Computed values

We ran BEEF-vdW on Co2InGe in #225 and found that its magnetic moment is 0.36 μB/atom.
When Pt6AgAu in #123 ((001) plane strained biaxially by +3%) is calculated with r2SCAN meta-GGA, the relative change in the (001) interplanar spacing is -4.189 %.